DFT results

cubic pyrochlore lead pyrotantalate, N incorporated on the O sublattice (4-fold site), 1-in-28 replacement by DFT (PBE) => substitution energy 4.5 eV
tetragonal WSiO₄ (I-4m2), Al incorporated on the W sublattice, 1-in-4 replacement by DFT (PBEsol) (remark: doubtful: it includes the strain energy of another functional's geometry) => substitution energy -5.1 eV